{"compound": "NiAl (nickel monoaluminide)", "space_group": "No. 221", "system": "uniaxial strain ⊥ (111), zero transverse strain", "method": "RPBE", "remark": "not checked against measurements; in r2SCAN an instability sets in before the peak", "ideal strength in uniaxial strain (first peak of the true stress) [GPa]": 23.6, "engineering tensile strain at the peak stress [%]": 27}
{"compound": "oxygen interstitial (O_i) in amorphous In-Ga oxide with In:Ga = 1:5", "system": "at a site where it rests at charge 0 as a peroxide ion, with O bonded to Ga at 1.88 Å, In at 2.13 Å, and O bonded to Ga at 1.86 Å", "method": "r²SCAN", "remark": "a learned potential made the glass; not checked against measurements, and a related check on crystals missed; a single hole may be bound too weakly; one site in one model; includes a lasting rearrangement of the glass", "transition level below conduction band (-1/-2) [eV]": 1.44, "transition level above valence band (-1/-2) [eV]": 0.61}